First-principles data

According to HSE06 hybrid DFT, monoclinic ordered In0.5Ga0.25Al0.25P0.75Sb0.25 [Cm, no. 8] has a formation enthalpy of -0.35 eV atom⁻¹. According to MS-B86bl, cubic intermetallic HfAuCu4 [F-43m, no. 216] (pressurized to 4 GPa) has a theoretical electronic band gap of 0.00 eV. At the r2SCAN meta-GGA level, trigonal platinum mercury sulfide (PtHgS2) [P3m1, no. 156] shows a harmonic mean of the directional hole effective masses of 0.462 m₀. According to PET-MAD-S 1.6+D3(BJ) (machine-learned potential), trigonal scandium aluminum nitride (ScAl2N3) [P3m1, no. 156] has a cell volume per atom of 11.6 Å3/atom.